Ag2O3 (010)/CdCN2 (01-12) was studied in r2SCAN+rVV10, where its ideal work of separation equals 1.68 J/m2, its closest atomic contact across the interface equals 2.13 Å and its interface dipole potential step ΔV equals 0.790 eV.
Within r2SCAN with HSE06 band edges, PtSc deposited on SiO2 (remark: a learned potential made the glass; doubtful) is found to have a Schottky barrier Φ_p of 5.59 eV.
Within r2SCAN+rVV10, Fm-3m MgS(100) on Pm-3m BaZrO3(100) is found to have an ideal work of separation of 0.857 J/m2, a closest atomic contact across the interface of 2.13 Å and an interface dipole potential step ΔV of 0.990 eV.
TaNi2Al5 (space group I4/mmm) was studied in r2SCAN, where its volume per atom equals 13.7 Å3/atom.
NaNbO3/LaAl0.5Sc0.5O3 on BaTiO3(001) was studied in a dielectric-dependent hybrid + SOC (remark: this method failed a lab check: barrier for electrons), where its conduction band discontinuity ΔE_c (positive if higher in LaAl0.5Sc0.5O3) equals 2.89 eV.
Tm (0001)/TiN (100) was studied in r2SCAN+rVV10, where its ideal work of separation equals 2.56 J/m2, its closest atomic contact across the interface equals 2.32 Å and its work function difference (Tm minus TiN) equals 0.631 eV.
Cmc21 WP2(010) on P-3m1 ZrS2(0001) was studied in r2SCAN+rVV10, where its closest atomic contact across the interface equals 3.28 Å and its interface dipole potential step ΔV equals -0.385 eV.
Within r2SCAN+rVV10 with HSE06 band edges, the Rb2P3 (111)/InP (100) heterojunction is found to have a valence band discontinuity ΔE_v (positive if higher in Rb2P3) of 0.298 eV and a conduction band discontinuity ΔE_c (positive if higher in Rb2P3) of 0.272 eV.